First-principles data

Within hybrid DFT (HSE06), a neutral sodium monovacancy in Na3Ba3PBi2 (P31m) (27-atom cell, from the pure elements) (remark: doubtful: it includes the strain energy of another functional's geometry) is found to have an E_form of 1.51 eV.
Neutral interstitial germanium in AuBaGe (P63/mmc) (24-atom cell, from the pure elements) was studied in BEEF-vdW (remark: doubtful: it includes the strain energy of another functional's geometry), where its E_form equals 0.43 eV.
Within WC, ordered AlP0.25As0.25Sb0.5 (Amm2) is found to have a theoretical widest DOS gap near the Fermi level E_F of 0.607 eV and a theoretical energy gap between occupied and unoccupied states of 0.607 eV.
Ge substituting for Si (site 4 of 4) in Hf2PdNiSi4 (Pm) (1 in 16) was studied in vdW-DF-C09, where its near-Fermi-level density of states (DOS, window half-width ≈ 0.4 eV) equals 0.479 states/eV per atom.
ordered Ta0.75Nb0.25W (Pmmm) was studied in hybrid DFT (HSE06), where its near-Fermi-level density of states (DOS, window half-width ≈ 0.4 eV) equals 0.652 states/eV per atom.
Within BLYP, a neutral indium monovacancy in a sheet of InSb2Se (36-atom cell) is found to have a near-Fermi-level density of states (DOS, window half-width ≈ 0.4 eV) of 0.373 states/eV per atom.
A bismuth substitutional on aluminum in wurtzite AlN (1 in 36) was studied in PET-OMat-S (machine-learned potential), where its substitution energy E_sub equals 7.01 eV.
In4CdAs4Se (R3m) was studied in DFT (PBEsol), where its elastic modulus C44 equals 20.61 GPa, its ν_VRH equals 0.310, its aggregate compressional wave velocity V_P equals 3.931 km/s, its aggregate shear-wave velocity V_S equals 2.064 km/s and its θ_D from elastic constants equals 225.8 K.
Within DFT (r2SCAN), the (100) surface plane of Ni5Ta (C2/m) (3.8 Å film) is found to have a surface energy of 2.66 J/m².
Within N12, Sn2Pd6P (P31m) is found to have a near-Fermi-level density of states (DOS, window half-width ≈ 0.4 eV) of 0.292 states/eV per atom.
The (110) surface plane of ZnScMg2 (P4mm) (8.9 Å film) was studied in DFT (LDA) (remark: doubtful: it includes the strain energy of another functional's geometry), where its surface energy equals 1.06 J/m².
The (100) surface plane of ThCr2Si2-type Co2RbSe2 (I4/mmm) (7.6 Å film) was studied in r²SCAN+rVV10, where its surface energy equals 0.59 J/m².